First-principles data

Hg<sub>2</sub>SnSiP<sub>4</sub> (I-4) (temperature: 300) was studied in HSE06, where its phonon thermal conductivity along c at 300 K from Boltzmann transport calculations with the HSE06 hybrid functional equals 2.68 W/(m K). Sc<sub>2</sub>GeTe<sub>4</sub> (C2/m) (temperature: 300) was studied in HSE06, where its phonon thermal conductivity along c at 300 K from Boltzmann transport calculations with the HSE06 hybrid functional equals 0.84 W/(m K). Within HSE06, Hg2CdSe3 (Cc) (temperature: 300) is found to have a phonon thermal conductivity along c at 300 K from Boltzmann transport calculations with the HSE06 hybrid functional of 0.87 W/(m K). Within HSE06, Sc<sub>2</sub>TeS<sub>2</sub> (Immm) (temperature: 300) is found to have a phonon thermal conductivity along c at 300 K from Boltzmann transport calculations with the HSE06 hybrid functional of 4.73 W/(m K). LiNb<sub>3</sub>O<sub>8</sub> (P2<sub>1</sub>/c) (temperature: 300) was studied in HSE06, where its phonon thermal conductivity along c at 300 K from Boltzmann transport calculations with the HSE06 hybrid functional equals 2.14 W/(m K). Hg<sub>3</sub>SeS<sub>2</sub> (Imm2) (temperature: 300, grain: 20) was studied in HSE06, where its phonon thermal conductivity along c at 300 K from Boltzmann transport calculations with the HSE06 hybrid functional equals 1.04 W/(m K). BaTiSi3O9 (P-6c2) (temperature: 300) was studied in HSE06, where its phonon thermal conductivity along c at 300 K from Boltzmann transport calculations with the HSE06 hybrid functional equals 4.38 W/(m K). Within HSE06, Zn2Ge3O8 (C2/m) (temperature: 300) is found to have a phonon thermal conductivity along c at 300 K from Boltzmann transport calculations with the HSE06 hybrid functional of 16.89 W/(m K).